Calculated properties

Task: estimate the r2SCAN+D3(BJ) result for MgRh5 (P-62m, hexagonal).
Answer: DOS within ~0.2 eV of EF 1.104 states/eV per atom

Q: What does BEEF-vdW give for SSe2TeZr2 (P3m1, trigonal)?
A: The DOS within ~0.2 eV of EF is 0.246 states/eV per atom.

Task: estimate the HSE06 result for HfZrAsP (R3m).
Answer: DOS within ~0.2 eV of EF 0.087 states/eV per atom

Task: estimate the LAK result for Ir2MgMo (P4/mmm, tetragonal).
Answer: DOS within ~0.2 eV of EF 0.515 states/eV per atom and Fermi-surface average of vF 6.410 10⁵ m/s

Task: estimate the PBEsol result for MoN2V (Pnnm, orthorhombic) (on the lattice of NbMoN2).
Answer: DOS within ~0.2 eV of EF 0.558 states/eV per atom

Task: estimate the LAK result for Ba2ScSr (F-43m, cubic).
Answer: DOS within ~0.2 eV of EF 1.485 states/eV per atom and Fermi-surface average of vF 2.133 10⁵ m/s

Q: What does HSE12s give for Pd5Sn (C2/m, monoclinic)?
A: The DOS within ~0.2 eV of EF is 0.355 states/eV per atom.

Q: What does PBEsol+D3 give for AsAu2BiCa2 (P3m1, trigonal)?
A: The DOS within ~0.2 eV of EF is 0.097 states/eV per atom.

Q: What does OFR2 give for Ba2CuO3 (Immm, orthorhombic) (-1.5% biaxial strain in the (001) plane)?
A: The DOS within ~0.2 eV of EF is 0.117 states/eV per atom.

Q: What does PBEsol give for Nb2GeSn (R-3m) (on the lattice of Pb2GeSn)?
A: The DOS within ~0.2 eV of EF is 1.204 states/eV per atom.

Task: estimate the HSE06 result for Au2MgSc (P63/mmc, hexagonal).
Answer: DOS within ~0.2 eV of EF 0.465 states/eV per atom

Q: What does r2SCAN+rVV10 give for Se2SnTe2V (P3m1, trigonal)?
A: The DOS within ~0.2 eV of EF is 0.425 states/eV per atom, the spin polarization P close to the Fermi level is 26.44 % and the max. atomic spin moment ms is 1.258 Bohr magnetons.

Q: What does MS0 give for Ti4V2CN (P-3m1)?
A: The DOS within ~0.2 eV of EF is 1.029 states/eV per atom.

Q: What does rev-vdW-DF2 give for Hf3Te2 (I4/mmm)?
A: The DOS within ~0.2 eV of EF is 0.554 states/eV per atom.

Q: What does WC give for Pt3Cd (Pm-3m) (-1.6% biaxial strain in the (001) plane)?
A: The DOS within ~0.2 eV of EF is 0.911 states/eV per atom and the Fermi-surface average of vF is 4.339 10⁵ m/s.

Task: estimate the r2SCAN+rVV10 result for Cu2S4V (P-42m, tetragonal) (+2.4% biaxial strain in the (001) plane).
Answer: DOS within ~0.2 eV of EF 0.763 states/eV per atom

Task: estimate the HSE06 result for Pt3Al (Pm-3m) (-0.8% biaxial strain in the (110) plane).
Answer: DOS within ~0.2 eV of EF 0.548 states/eV per atom, Fermi-surface average of vF 4.600 10⁵ m/s, strain-induced change in total energy 2.280 meV atom⁻¹ and average in-plane stress (tensile positive) -3.295 GPa

Task: estimate the SCAN result for PdAl (P213) (+0.75% shear strain between [110] and [001]).
Answer: DOS within ~0.2 eV of EF 0.252 states/eV per atom

Q: What does LDA give for MoPdTi2 (Fm-3m, cubic)?
A: The DOS within ~0.2 eV of EF is 0.468 states/eV per atom and the Fermi-surface average of vF is 3.791 10⁵ m/s.

Task: estimate the MS0 result for ScYZn6 (P4/mmm, tetragonal).
Answer: DOS within ~0.2 eV of EF 0.276 states/eV per atom

Q: What does WC give for Sc2C (P-3m1) (-1% biaxial strain in the (0001) plane)?
A: The DOS within ~0.2 eV of EF is 0.876 states/eV per atom, the Fermi-surface average of vF is 2.156 10⁵ m/s, the strain-induced change in total energy is 2.771 meV atom⁻¹ and the average in-plane stress (tensile positive) is -2.657 GPa.

Task: estimate the r2SCAN+D3(BJ) result for As3Ga3InN (Pm, monoclinic).
Answer: DOS within ~0.2 eV of EF 0.031 states/eV per atom

Task: estimate the r2SCAN+SOC result for ZrPd6Sb (P4/mmm).
Answer: DOS within ~0.2 eV of EF 0.458 states/eV per atom

Q: What does LDA give for CdCu2S2Se2V (Fmm2, orthorhombic)?
A: The DOS within ~0.2 eV of EF is 0.388 states/eV per atom, the spin polarization P close to the Fermi level is 95.70 % and the max. atomic spin moment ms is 1.036 Bohr magnetons.

Task: estimate the vdW-DF-cx result for Ru2Ni3Ag (P4/mmm).
Answer: DOS within ~0.2 eV of EF 1.349 states/eV per atom

Task: estimate the HSEsol result for Ru4ScV3 (P4/mmm, tetragonal).
Answer: DOS within ~0.2 eV of EF 0.645 states/eV per atom

Q: What does rev-vdW-DF2 give for ordered MoGe0.5Sn0.5 (R-3m, rhombohedral)?
A: The DOS within ~0.2 eV of EF is 0.853 states/eV per atom.

Q: What does optPBE-vdW give for Bi2CuO6Ru (R3, rhombohedral) (remark: not the ground state)?
A: The DOS within ~0.2 eV of EF is 0.351 states/eV per atom, the spin polarization P close to the Fermi level is 0.83 % and the max. atomic spin moment ms is 1.629 Bohr magnetons.

Task: estimate the LDA result for ε-NTi2 (P42/mnm, tetragonal) (-2% biaxial strain in the (110) plane).
Answer: DOS within ~0.2 eV of EF 0.466 states/eV per atom, strain-induced change in total energy 17.12 meV atom⁻¹ and average in-plane stress (tensile positive) -11.84 GPa

Task: estimate the PBEsol+SOC result for Heusler TiFe2Sn (Fm-3m).
Answer: DOS within ~0.2 eV of EF 0.269 states/eV per atom and Fermi-surface average of vF 1.520 10⁵ m/s

Task: estimate the HSE06 result for Au2LaSi2Zn (P-3m1, trigonal).
Answer: DOS within ~0.2 eV of EF 0.361 states/eV per atom

Q: What does revTPSS give for CuPd2 (I4/mmm, tetragonal) (on the lattice of PtPd2)?
A: The DOS within ~0.2 eV of EF is 1.226 states/eV per atom and the Fermi-surface average of vF is 3.072 10⁵ m/s.